Calculated properties

BeIn2P2S (P-6m2), with the lattice vectors of BeLu2P2S by DFT-r2SCAN (remark: doubtful: the gap is so narrow that the bands may be inverted) -> CBM effective mass 0.38 m_0